{"compound": "AlN", "space_group": "P6₃mc", "system": "threading edge dislocation (TED), Burgers vector 1/3⟨11-20⟩, line along [0001], glide plane (1-100), core structure: open 10 ring, dipole array with cores 18 Å apart", "method": "r²SCAN", "remark": "not checked against measurements; microscopy shows another core structure", "minimum Al-N bond length in the core [angstrom]": 1.74, "upper limit of the aluminum–nitrogen bond lengths at the core [angstrom]": 2.08}
{"compound": "gas-phase ion-pair dissociation e⁻ + GeH₂Br₂ → GeHBr₂⁺ + H⁻ + e⁻", "method": "r2SCAN-D4//ωB97X-D3(BJ)", "remark": "not checked against measurements", "thermodynamic threshold (T = 0 K) [eV]": 10.53}
{"compound": "2H-MoS₂", "system": "Hᵢ–N(S) center, 2H polytype, at the measured lattice, charge 0, C3v symmetry, local vibrational mode: the highest of 5, mainly a stretch of N-H", "method": "RPBE", "harmonic vibrational frequency [1/cm]": 3418}
{"compound": "wet-etch step in which HF and H₃O⁺ in water jointly break the Y-O bond of the Y₂O₃ cluster model Y(OH)₂(H₂O)-OY(OH)₂(H₂O)", "system": "via initial addition of the incoming ligand to the metal, 1 M etchant as a preformed complex, 3 added explicit waters", "method": "PBE0-D3(BJ)/SMD//B3LYP-D4", "remark": "this method missed its lab check; includes the metal's uptake of water; the metal may hold too few waters; forms with a further bridge, which can be much lower, were left out", "Gibbs free energy of the reactant complex relative to the separated reactants at 25 °C [kJ mol⁻¹]": -161.9, "relative Gibbs energy of TS1 (Y-F formation, 25 °C, separated reactants taken as zero) [kJ mol⁻¹]": -138.6, "free energy of intermediate 1 (bond not yet cleaved, new ligand other than water bound to the metal) at 25 °C with respect to the separated reactants [kJ mol⁻¹]": -173.2, "ΔG‡ of TS2 (2 H transfers) measured from the separated reactants at 25 °C [kJ mol⁻¹]": -152.7, "relative Gibbs energy ΔG of INT2 (bond uncleaved, incoming non-water group bound to the metal, 25 °C, separated reactants as zero) [kJ mol⁻¹]": -149.6, "Gibbs free energy change from the separated reactants to the product complex at 25 °C [kJ mol⁻¹]": -150.1}
{"compound": "hydroxylated monoclinic HfO₂(-111) with 2.3 terminal and 2.3 bridging OH/nm²", "system": "reaction Mo(CO)6 → Mo(CO)5* + CO (neutral ligand's displacement), 1.31 nm² slab cell", "method": "rev-vdW-DF2//r2SCAN+rVV10", "remark": "not checked against measurements; a more strongly bound state lies off this path; the barrier may be largely the molecule's release from another site", "ΔE‡ (from the adsorbed state) [eV]": 1.17, "energetic span δE, max(E_j − E_i) with state j after state i, desorption included [eV]": 1.17}
{"compound": "dissociative electron ionisation of an isolated SiCl₃(OH) molecule into SiCl₃⁺, neutral OH and 2 outgoing electrons", "method": "r2SCAN-D4//ωB97X-D3(BJ)", "remark": "not checked against measurements", "thermodynamic threshold (T = 0 K) [eV]": 13.25}
{"compound": "4H-SiC", "system": "Ta(Si) center, Si_k site, net magnetic moment 1 μB when the charge is 0 and 2 μB when it is -1", "method": "HISS", "remark": "such values missed their lab check", "ΔE_rel at q = 0, initial geometry q = -1 [eV]": 0.40, "electron–phonon coupling strength (Huang–Rhys factor) in charge state 0, from the geometry of charge state -1": 13, "effective phonon energy ħΩ in charge state 0, along the 0/-1 configuration coordinate [meV]": 26, "ΔE_rel at q = -1, initial geometry q = 0 [eV]": 0.36, "electron–phonon coupling strength (Huang–Rhys factor) in charge state -1, from the geometry of charge state 0": 12, "effective phonon energy ħΩ in charge state -1, along the 0/-1 configuration coordinate [meV]": 24}
{"compound": "Si nitride Si-N bond cleavage by HF₂⁻ (Si(NH₂)F₂-N(SiH₃)₂ cluster, aqueous phase)", "system": "3 additional explicit water molecules, 1 M etchant, associative mechanism", "method": "r2SCAN-D4/SMD//B3LYP-D4", "remark": "this method missed its lab check", "Gibbs free energy change from the separated reactants to the product complex at 25 °C [kJ mol⁻¹]": -107.3}
{"compound": "Si(100)-(2×1), with one H on each dimer atom", "system": "etch step (*Si)2(*SiH)SiF + HF(g) → (*Si)(*SiH)SiF2 + *SiH (HF breaking the Si-Si back bond; doped with As; As in place of a subsurface Si, two bonds from the site), 1.18 nm² cell", "method": "RPBE//r2SCAN+rVV10", "remark": "r2SCAN+rVV10 missed its lab check on barriers; a lower path may exist; a state is metallic, and so sensitive to the k-mesh; for very heavy doping, and the dopant's effect is uncertain by about 0.1 eV", "barrier height ΔE‡ above the adsorbed pre-reaction complex [eV]": 1.67, "transition state energy E_TS referenced to the free reactants [eV]": 1.60, "reverse barrier height [eV]": 1.84}
{"compound": "dissociative electron attachment to gas-phase TaH yielding H⁻ and Ta", "method": "PBE0-D3(BJ)//ωB97X-D3(BJ)", "remark": "not checked against measurements; a ground state's spin is unsure; an atom's spin-orbit lowering may be too small", "thermodynamic threshold (T = 0 K) [eV]": 1.73}
{"compound": "amorphous ZrO2 between TiN(001) electrodes", "system": "model's 16 O atoms bonded to three Zr and one Ti in the amorphous ZrO2 in a stack", "method": "PBEsol on r2SCAN geometries", "remark": "atoms' shifts narrowly missed their lab check; one small model of the interface; the stack has a lower, rebuilt form; the shift's zero is unsure by a few tenths of an eV", "avg. initial-state O 1s BE shift vs. the mean BE in a-ZrO₂, 3–5.5 Å from the metal [eV]": 0.39, "lowest O 1s binding energy shift in the initial-state approximation, relative to the average binding energy in amorphous ZrO₂ at 3–5.5 Å from the metal [eV]": 0.12, "highest initial-state O 1s chemical shift referenced to the mean peak position in amorphous ZrO₂ between 3 and 5.5 Å from the metal [eV]": 0.67}
{"compound": "Al3Sc", "space_group": "Pm-3m", "system": "Ni migration by the vacancy mechanism, on Al's site, paired with a vacancy of Al", "method": "RPBE on r2SCAN geometries", "remark": "the same calculation in r2SCAN missed its lab check", "Q at fixed vacancy concentration [eV]": 1.17}
{"compound": "CoSi₂(001)/Pca2_1-Hf₀.₅Zr₀.₅O₂(001)/CoSi₂(001) junction in short circuit with Si termination of both electrodes", "system": "8 cation planes thick, ordered alloy, fluorite-type CoSi2 strained to fit the film, abrupt single-domain model, polarization counted from cubic fluorite, with 1 O removed for each outermost cation at its top interface, polarized toward the top interface, planes counted from the interface that the polarization points away from", "method": "r2SCAN+rVV10", "remark": "not checked against measurements; the electrode is strained by up to 5.1%", "out-of-plane polar cation–anion displacement in cation layer 2 [angstrom]": 0.24, "out-of-plane polar cation–anion displacement in cation layer 3 [angstrom]": 0.25, "out-of-plane polar cation–anion displacement in cation layer 4 [angstrom]": 0.24, "out-of-plane polar cation–anion displacement in cation layer 5 [angstrom]": 0.24, "out-of-plane polar cation–anion displacement in cation layer 6 [angstrom]": 0.24, "out-of-plane polar cation–anion displacement in cation layer 7 [angstrom]": 0.22}
{"compound": "adsorbed layer of P atoms on Ir(111)", "system": "simulation cell of 1.03 nm² in the surface plane", "method": "rev-vdW-DF2", "Φ at 13.6 adsorbates per nm² [eV]": 5.03, "average net Bader charge on each adsorbate at 13.6 nm^-2 [e]": 0.14, "Φ at 15.5 adsorbates per nm² [eV]": 4.83, "average net Bader charge on each adsorbate at 15.5 nm^-2 [e]": 0.10, "Φ at 17.4 adsorbates per nm² [eV]": 4.46, "average net Bader charge on each adsorbate at 17.4 nm^-2 [e]": 0.08}
{"compound": "In₂O₃ in the amorphous phase", "system": "In atom (neighbours O at 2.11, 2.14, 2.14, 2.16 and 2.43 Å; H at 1.89 Å; nearest metal In at 3.23 Å; 1.89 Å from the defect) at interstitial H (charge -1; as H on metal; nearest metals In at 1.9 Å, In at 1.9 Å, In at 2.6 Å, In at 2.6 Å and In at 3.8 Å)", "method": "HSE06 on r2SCAN geometries", "remark": "such values missed their lab check, which had only other elements; a learned potential made the glass; usually not the lowest form at this charge", "¹¹⁵In NQCC (C_Q) [MHz]": 213, "EFG asymmetry parameter η": 0.49}
{"compound": "silicon dangling bond (three carbon neighbors) with added fluorine near the interface between SiO₂ and the (1-100) face of 4H-SiC", "system": "interface 2, 0.4 Å inside the 4H-SiC", "method": "HSE06", "remark": "one site in one model; the site was built around H, so may be tight; a lower structure may be missing; not checked against measurements", "binding energy (positive if bound) relative to interstitial F 5.1 Å into the 4H-SiC (Fermi level at the VBM of 4H-SiC) [eV]": 3.72, "binding energy (positive if bound) relative to interstitial F 5.1 Å into the 4H-SiC (Fermi level at mid-gap of 4H-SiC) [eV]": 5.66, "binding energy (positive if bound) relative to interstitial F 5.1 Å into the 4H-SiC (Fermi level at the CBM of 4H-SiC) [eV]": 4.67}
{"compound": "amorphous SiO2 with 4.1 OH per nm²", "system": "reaction O-H* + Ru(acac)2(CO)2 → O-Ru(acac)(CO)2* + Hacac (Ru(acac)2(CO)2 = bis(acetylacetonato)dicarbonylruthenium), 1.45 nm² cell", "method": "r2SCAN+rVV10", "remark": "not checked against measurements; one patch of a glass that a learned potential made; the slab has a lower form", "reaction energy before product desorption, relative to the separated reactants [eV]": -0.94, "overall reaction energy, separated reactants to separated products [eV]": 1.05, "reaction energy from the separated reactants to the separated products, with the surface annealed [eV]": 0.81, "byproduct desorption energy, E_des [eV]": 2.00}
{"compound": "MoSi₂", "space_group": "I4/mmm", "system": "Fe(Mo) center", "method": "r2SCAN + defect scattering theory", "remark": "not checked against measurements; only the initial slope, as a whole at.% may add far less; the functionals differ widely", "direction-averaged residual resistivity per atomic percent in the dilute limit [μΩ cm per at.%]": 42.4, "residual resistivity increase per at.% of defects along [100], dilute limit [μΩ cm per at.%]": 57.0, "c-axis residual resistivity per atomic percent in the dilute limit [μΩ cm per at.%]": 13.4}
{"compound": "gas-phase ligand exchange Al(CH3CH(CH3)O)(CH3)2 + Zn(C2H5)2 → Al(C2H5)(CH3)2 + Zn(CH3CH(CH3)O)(C2H5)", "method": "CCSD(T)//ωB97X-D3(BJ)", "remark": "not checked against measurements", "ΔH of reaction at 298 K [kJ mol⁻¹]": 79.9}
{"compound": "Ta(NH₂)Br₃* decomposition to TaBr₃* and NH₂* over the N-terminated (10-11) facet of epsilon-TaN", "method": "RPBE//rev-vdW-DF2", "remark": "this method puts whole depositions too far uphill", "reaction energy with each species adsorbed separately [eV]": -0.52}
{"compound": "gas-phase ion-pair dissociation e⁻ + HONO → NO₂⁺ + H⁻ + e⁻", "system": "parent molecule: nitrous acid", "method": "r2SCAN-D4//ωB97X-D3(BJ)", "remark": "not checked against measurements", "thermodynamic threshold (T = 0 K) [eV]": 11.93}
{"compound": "aluminum film strained to the in-plane lattice constant of bare cubic TaN(100)", "method": "r2SCAN+rVV10", "remark": "this method missed its lab check on wetting; depends on the slab's thickness, as the crystal is unstable; includes a change of the substrate itself; a soft, vacancy-free slab, unlike the real crystal; the slab's layers can slide, which moves energies by 0.2 eV", "formation energy per atom of monolayer 2 relative to the unstrained bulk metal [eV]": 0.06}
{"compound": "bare Cu(111)", "system": "reaction CH3S* → CH3* + S* at a full inhibitor layer of methanethiol (bound by MeSH → CH3S* + ½ H2; 6.1 per nm²), 1.48 nm² cell", "method": "RPBE//r2SCAN+rVV10", "remark": "r2SCAN+rVV10 missed its lab check on layers' densities and losses; other bonds change too; the products may lie far above their lowest places", "reaction energy to the adsorbed products [eV]": 0.93}
{"compound": "H-terminated Si₀.₅Ge₀.₅(100)-(2×1) (one H per dimer atom)", "system": "C atom (in C4F6; bonded to 2 F and C, and to Ge of the surface) of reacted hexafluorobutadiene (inserted into a surface Ge-Si bond), at a coverage of 0.82/nm²", "method": "r2SCAN ΔSCF on r2SCAN+rVV10 geometries", "remark": "not checked against measurements; one random arrangement of the alloy; other products may be lower", "C 1s binding energy shift relative to C bonded to 2 F and C in gas-phase C₄F₆ [eV]": -2.63, "C 1s BE shift due to initial-state effects (ref. C bound to 2 F and C in C₄F₆ vapour) [eV]": -0.57, "relaxation contribution to the C 1s chemical shift, referenced to carbon bonded to 2 F and one C in the free C₄F₆ molecule [eV]": -2.06}
{"compound": "wurtzite Al₀.₇₅Sc₀.₂₅N with Zn on 4.17% of the cation sites and O on 4.17% of the anion sites", "system": "stress-free, single Al₃₄Sc₁₂Zn₂N₄₆O₂ special quasirandom structure, collective polarization reversal through the hexagonal-BN-like intermediate", "method": "r2SCAN+rVV10", "remark": "not checked against measurements", "transition-state energy for polarization switching, relative to the initial polar state [meV per formula unit]": 132.5, "relative energy of the reversed state (initial state = 0, dopants not redistributed) [meV per formula unit]": 10.1}
{"compound": "protolytic elimination of CH₃CHCH₂ from Rh(CH₂CHCH₂)(CO)₂ + HCl to form RhCl(CO)₂ in the gas phase", "method": "transition-state theory with Eckart tunneling on PBE0-D3(BJ)//ωB97X-D3(BJ)", "remark": "the same calculation in ωB97M-V missed its lab check on rates; a lower saddle may exist", "log10 k at 100 °C (high-pressure limit, k in cm³ molecule⁻¹ s⁻¹)": -21.4, "log10 k at 200 °C (high-pressure limit, k in cm³ molecule⁻¹ s⁻¹)": -19.8, "log10 k at 300 °C (high-pressure limit, k in cm³ molecule⁻¹ s⁻¹)": -18.6, "log10 k at 400 °C (high-pressure limit, k in cm³ molecule⁻¹ s⁻¹)": -17.8}
{"compound": "gaseous dicobalt hexacarbonyl tert-butylacetylene (CCTBA)", "system": "C atom (bonded to H, C and 2 Co), one molecule in free space", "method": "HSE06 ΔSCF on r2SCAN+rVV10 geometries", "C 1s binding energy (referenced to the vacuum level, calibrated to one measured line) [eV]": 290.11, "C 1s core-level shift with respect to C bound to 4 H atoms in gaseous CH₄ [eV]": -0.73}
{"compound": "two H trapped at one O vacancy in amorphous In–Ga–Zn–O with an In:Ga:Zn cation ratio of 4:2:3", "system": "site-averaged", "method": "HSE06", "remark": "a learned potential made the glass; not checked against measurements; in r2SCAN it would probably ionise first at some sites; a larger cell would probably lower r2SCAN's barrier at most sites", "minimum single-hop activation energy for 2 M–H → H₂ (q = 0) [eV]": 1.46}
{"compound": "adsorbed layer of I atoms on Al-terminated Al₃Ti(110)", "system": "simulation cell of 1.4 nm² in the surface plane", "method": "RPBE//rev-vdW-DF2", "remark": "not checked against measurements", "E_f per adsorbate at 0.7 nm⁻² (average, referenced to I2(g)) [eV]": -1.31, "E_f per adsorbate at 2.1 nm⁻² (average, referenced to I2(g)) [eV]": -1.28, "E_f per adsorbate at 2.9 nm⁻² (average, referenced to I2(g)) [eV]": -1.29, "E_f per adsorbate at 3.6 nm⁻² (average, referenced to I2(g)) [eV]": -1.28, "E_f per adsorbate at 4.3 nm⁻² (average, referenced to I2(g)) [eV]": -1.28, "E_f per adsorbate at 5.0 nm⁻² (average, referenced to I2(g)) [eV]": -1.16}
{"compound": "gas-phase reaction SiCl(OiPr)3 → SiCl(OiPr)2 + OiPr", "method": "a collision-limit estimate on r2SCAN-D4//PBE0-D3(BJ)", "remark": "not checked against measurements", "common logarithm of an upper bound on the high-pressure-limit rate constant in s⁻¹ at 200 °C": -32.6, "common logarithm of an upper bound on the high-pressure-limit rate constant in s⁻¹ at 300 °C": -23.2, "common logarithm of an upper bound on the high-pressure-limit rate constant in s⁻¹ at 400 °C": -16.6}
{"compound": "amorphous InGaZnO₄ with a low mass density of 4.75 g cm⁻³", "system": "O atom (bonded to 1 In, 1 Ga and 1 Zn; to 1 In and 2 Ga without the defect; 1.46 Å from the defect) at interstitial H (charge +1; as a hydroxyl; nearest metals Ga at 2.2 Å, Zn at 2.3 Å, Zn at 2.4 Å, In at 3.1 Å and Ga at 3.1 Å)", "method": "LAK on r2SCAN geometries", "remark": "such values missed their lab check; a learned potential made the glass; includes a lasting rearrangement of the glass; the sign means little, as η is near 1", "C_Q(¹⁷O) [MHz]": 2.42}
{"compound": "the gas-phase dissociative ionization e⁻ + WOCl4(OMe2) → WOCl3(OMe2)⁺ + Cl + 2 e⁻", "method": "ωB97M-V//ωB97X-D3(BJ)", "remark": "not checked against measurements", "thermodynamic threshold (T = 0 K) [eV]": 10.24}